Simulation summary

amorphous ternary oxide containing indium and gallium in a mole ratio of 1 to 5, O atom (bonded to 3 Ga; 2.20 Å from the defect) at an O vacancy (charge 0; the missing O was bonded to 1 In and 2 Ga; nearest metals Ga at 1.5 Å, In at 1.8 Å, Ga at 2.3 Å, Ga at 3.2 Å and Ga at 3.4 Å)
functional: LAK on r2SCAN geometries
remark: such values missed their lab check; a learned potential made the glass
nuclear quadrupole coupling constant C_Q of ¹⁷O: 4.73 MHz

In₂O₃ in the amorphous phase, O atom (bonded to 4 In at 2.10 to 2.43 Å), quenched, defect-free, sample ID 5
functional: DFT (r2SCAN)
remark: such values missed their lab check; a learned potential made the glass
nuclear quadrupole coupling constant C_Q of ¹⁷O: -2.85 MHz
EFG tensor asymmetry: 0.42

amorphous indium gallium zinc oxide with an atomic ratio of In:Ga:Zn = 2:3:1, O atom (bonded to 3 In and 1 Ga; 3.56 Å from the defect) at an O vacancy (charge 0; the missing O was bonded to 2 Ga and 1 Zn; nearest metals Ga at 1.5 Å, Zn at 1.8 Å, In at 2.5 Å, Ga at 3.0 Å and Zn at 3.2 Å)
functional: HSE06 on r2SCAN geometries
remark: such values missed their lab check; a learned potential made the glass; the sign means little, as η is near 1
nuclear quadrupole coupling constant C_Q of ¹⁷O: -2.88 MHz

amorphous In-Ga oxide (In:Ga = 3:1), O atom (bonded to 3 In; to 3 In and 1 Ga without the defect; 3.95 Å from the defect) at an O vacancy (charge +2; the missing O was bonded to 3 In and 1 Ga; nearest metals In at 2.1 Å, In at 2.2 Å, In at 2.6 Å, Ga at 2.6 Å and In at 3.6 Å)
functional: HSE06 on r2SCAN geometries
remark: such values missed their lab check; a learned potential made the glass
nuclear quadrupole coupling constant C_Q of ¹⁷O: 4.11 MHz

amorphous ternary oxide containing indium and gallium in a mole ratio of 1 to 1, O atom (bonded to 1 In and 2 Ga; 3.96 Å from the defect) at an O vacancy (charge +2; the missing O was bonded to 3 In; nearest metals In at 2.7 Å, In at 2.7 Å, Ga at 2.8 Å, In at 2.9 Å and In at 3.2 Å)
functional: DFT (r2SCAN)
remark: such values missed their lab check; a learned potential made the glass
nuclear quadrupole coupling constant C_Q of ¹⁷O: 5.82 MHz
EFG tensor asymmetry: 0.28

amorphous indium gallium zinc oxide with an atomic ratio of In:Ga:Zn = 1:3:2, O atom (bonded to 2 In and 2 Ga; to 1 In and 2 Ga without the defect; 3.43 Å from the defect) at an O vacancy (charge +2; the missing O was bonded to 3 Ga and 1 Zn; nearest metals Ga at 2.1 Å, Ga at 2.3 Å, Ga at 2.3 Å, Zn at 2.4 Å and Ga at 3.0 Å)
functional: DFT (r2SCAN)
remark: such values missed their lab check; a learned potential made the glass
nuclear quadrupole coupling constant C_Q of ¹⁷O: 3.86 MHz
EFG tensor asymmetry: 0.53

amorphous ternary oxide containing gallium and zinc in a mole ratio of 1 to 1, O atom (bonded to 2 Ga and 1 Zn; 3.18 Å from the defect) at an O vacancy (charge 0; the missing O was bonded to 1 Ga and 3 Zn; nearest metals Zn at 1.5 Å, Zn at 1.6 Å, Zn at 1.9 Å, Ga at 1.9 Å and Zn at 3.7 Å)
functional: HSE06 on r2SCAN geometries
remark: such values missed their lab check; a learned potential made the glass
nuclear quadrupole coupling constant C_Q of ¹⁷O: 6.32 MHz

amorphous In-Zn oxide (In:Zn = 1:1), O atom (bonded to 3 In and 1 Zn; 2.93 Å from the defect) at interstitial H (charge -1; as H on metal; nearest metals Zn at 1.6 Å, In at 1.9 Å, Zn at 2.2 Å, In at 3.2 Å and In at 3.2 Å)
functional: LAK on r2SCAN geometries
remark: such values missed their lab check; a learned potential made the glass; usually not the lowest form at this charge
nuclear quadrupole coupling constant C_Q of ¹⁷O: 2.25 MHz

amorphous indium gallium zinc oxide with an atomic ratio of In:Ga:Zn = 3:2:1, O atom (bonded to 2 Ga and 1 Zn; 3.62 Å from the defect) at interstitial H (charge -1; as a hydroxyl; nearest metals Ga at 2.3 Å, Ga at 2.6 Å, Zn at 2.6 Å, Ga at 2.7 Å and In at 2.9 Å)
functional: HSE06 on r2SCAN geometries
remark: such values missed their lab check; a learned potential made the glass; it may ionize in a larger cell; metals trap two of the electrons, and in HSE06 such forms are almost never as stable as charge +1
nuclear quadrupole coupling constant C_Q of ¹⁷O: 5.47 MHz

amorphous In-Ga-Zn oxide (In:Ga:Zn = 1:2:1), O atom (bonded to 3 Ga; 3.76 Å from the defect) at interstitial H (charge -1; as a hydroxyl; nearest metals In at 2.7 Å, In at 2.9 Å, Ga at 3.1 Å, Ga at 3.2 Å and In at 3.2 Å)
functional: LAK on r2SCAN geometries
remark: such values missed their lab check; a learned potential made the glass; metals trap two of the electrons, and in HSE06 such forms are almost never as stable as charge +1; includes a lasting rearrangement of the glass
nuclear quadrupole coupling constant C_Q of ¹⁷O: 4.57 MHz

amorphous ternary oxide containing indium and zinc in a mole ratio of 1 to 3, O atom (bonded to 4 Zn at 1.92 to 2.19 Å), quenched, defect-free, sample ID 6
functional: DFT (r2SCAN)
remark: such values missed their lab check; a learned potential made the glass
nuclear quadrupole coupling constant C_Q of ¹⁷O: 3.59 MHz
EFG tensor asymmetry: 0.22

amorphous indium gallium zinc oxide with an atomic ratio of In:Ga:Zn = 5:1:6, O atom (bonded to 2 In and 1 Zn; 2.92 Å from the defect) at an O vacancy (charge +2; the missing O was bonded to 2 In and 1 Ga; nearest metals Ga at 1.8 Å, In at 2.4 Å, In at 2.6 Å, Zn at 3.2 Å and In at 3.5 Å)
functional: LAK on r2SCAN geometries
remark: such values missed their lab check; a learned potential made the glass
nuclear quadrupole coupling constant C_Q of ¹⁷O: 3.81 MHz

amorphous ternary oxide containing gallium and zinc in a mole ratio of 2 to 1, O atom (bonded to 3 Ga; 3.76 Å from the defect) at interstitial H (charge +1; as a hydroxyl; nearest metals Ga at 2.4 Å, Zn at 2.5 Å, Zn at 2.6 Å, Ga at 2.7 Å and Ga at 3.0 Å)
functional: HSE06 on r2SCAN geometries
remark: such values missed their lab check; a learned potential made the glass; includes a lasting rearrangement of the glass
nuclear quadrupole coupling constant C_Q of ¹⁷O: 4.87 MHz

amorphous indium gallium zinc oxide with an atomic ratio of In:Ga:Zn = 2:1:3, O atom (bonded to 1 In and 2 Zn at 1.92 to 2.13 Å), quenched, defect-free, sample ID 6
functional: HSE06 on r2SCAN geometries
remark: such values missed their lab check; a learned potential made the glass
nuclear quadrupole coupling constant C_Q of ¹⁷O: -1.55 MHz

amorphous indium gallium zinc oxide with an atomic ratio of In:Ga:Zn = 10:1:1, O atom (bonded to 3 In and 1 Ga; 3.91 Å from the defect) at an O vacancy (charge +2; the missing O was bonded to 2 In and 1 Ga; nearest metals Ga at 2.1 Å, In at 2.4 Å, In at 2.4 Å, Zn at 2.9 Å and In at 3.5 Å)
functional: HSE06 on r2SCAN geometries
remark: such values missed their lab check; a learned potential made the glass
nuclear quadrupole coupling constant C_Q of ¹⁷O: -2.23 MHz

amorphous In-Ga oxide (In:Ga = 2:1), O atom (bonded to 3 In and 1 Ga at 1.93 to 2.25 Å), defect-free, quenched sample 4
functional: DFT (r2SCAN)
remark: such values missed their lab check; a learned potential made the glass
nuclear quadrupole coupling constant C_Q of ¹⁷O: 2.32 MHz
EFG tensor asymmetry: 0.70

amorphous In-Ga-Zn oxide (In:Ga:Zn = 3:1:1), O atom (bonded to 1 In, 1 Ga and 1 Zn; 3.39 Å from the defect) at an O vacancy holding one H (charge +1; as H on metal; the missing O was bonded to 4 In; nearest metals In at 2.1 Å, In at 2.3 Å, In at 2.3 Å, In at 2.5 Å and In at 3.1 Å)
functional: LAK on r2SCAN geometries
remark: such values missed their lab check; a learned potential made the glass
nuclear quadrupole coupling constant C_Q of ¹⁷O: 4.14 MHz

amorphous ternary oxide containing indium and gallium in a mole ratio of 1 to 2, O atom (bonded to 3 Ga; to 1 In and 2 Ga without the defect; 2.60 Å from the defect) at an O vacancy with two H 3.5 and 4.1 Å away (charge 0; as two H on metals; the missing O was bonded to 1 In and 2 Ga; the metals nearest to the vacant site are Ga at 2.0 Å, In at 2.0 Å, Ga at 2.3 Å, In at 3.0 Å and In at 3.5 Å)
functional: LAK on r2SCAN geometries
remark: such values missed their lab check; a learned potential made the glass
nuclear quadrupole coupling constant C_Q of ¹⁷O: 4.11 MHz

amorphous ternary oxide containing indium and zinc in a mole ratio of 5 to 1, O atom (bonded to 2 In and 2 Zn; 2.88 Å from the defect) at interstitial H (charge -1; as a hydroxyl; nearest metals Zn at 2.2 Å, In at 2.4 Å, In at 2.5 Å, In at 2.7 Å and In at 3.1 Å)
functional: DFT (r2SCAN)
remark: such values missed their lab check; a learned potential made the glass; the structure isn't a minimum in HSE06; it may ionize in a larger cell; metals trap two of the electrons, and in HSE06 such forms are almost never as stable as charge +1; includes a lasting rearrangement of the glass
nuclear quadrupole coupling constant C_Q of ¹⁷O: 1.76 MHz
EFG tensor asymmetry: 0.31

amorphous indium gallium zinc oxide with an atomic ratio of In:Ga:Zn = 1:4:1, O atom (bonded to 1 In, 2 Ga and 1 Zn; 3.23 Å from the defect) at interstitial H (charge -1; as a hydroxyl; nearest metals Ga at 2.4 Å, In at 2.7 Å, Ga at 3.0 Å, Ga at 3.3 Å and Ga at 3.4 Å)
functional: HSE06 on r2SCAN geometries
remark: such values missed their lab check; a learned potential made the glass; metals trap two of the electrons, and in HSE06 such forms are almost never as stable as charge +1; includes a lasting rearrangement of the glass
nuclear quadrupole coupling constant C_Q of ¹⁷O: -1.62 MHz

amorphous ternary oxide containing indium and zinc in a mole ratio of 2 to 1, O atom (bonded to 3 In at 2.05 to 2.12 Å), quenched, defect-free, sample ID 5
functional: HSE06 on r2SCAN geometries
remark: such values missed their lab check; a learned potential made the glass
nuclear quadrupole coupling constant C_Q of ¹⁷O: 5.82 MHz

amorphous ternary oxide containing gallium and zinc in a mole ratio of 1 to 5, O atom (bonded to 4 Zn; 3.46 Å from the defect) at an O vacancy (charge +2; the missing O was bonded to 4 Zn; nearest metals Zn at 1.6 Å, Zn at 1.9 Å, Zn at 2.2 Å, Zn at 2.5 Å and Zn at 3.1 Å)
functional: HSE06 on r2SCAN geometries
remark: such values missed their lab check; a learned potential made the glass; includes a lasting rearrangement of the glass
nuclear quadrupole coupling constant C_Q of ¹⁷O: -2.26 MHz

Ga₂O₃ in the amorphous phase, O atom (bonded to 3 Ga; 2.39 Å from the defect) at interstitial H (charge -1; as H on metal; nearest metals Ga at 1.7 Å, Ga at 1.9 Å, Ga at 2.8 Å, Ga at 3.2 Å and Ga at 3.3 Å)
functional: HSE06 on r2SCAN geometries
remark: such values missed their lab check; a learned potential made the glass; usually not the lowest form at this charge
nuclear quadrupole coupling constant C_Q of ¹⁷O: 3.98 MHz

amorphous indium gallium zinc oxide with an atomic ratio of In:Ga:Zn = 1:1:4, O atom (bonded to 2 In and 1 Ga; 3.08 Å from the defect) at an O vacancy (charge +2; the missing O was bonded to 1 In and 3 Zn; nearest metals Zn at 1.8 Å, Zn at 2.0 Å, Zn at 2.2 Å, In at 2.4 Å and Ga at 3.5 Å)
functional: LAK on r2SCAN geometries
remark: such values missed their lab check; a learned potential made the glass
nuclear quadrupole coupling constant C_Q of ¹⁷O: 3.91 MHz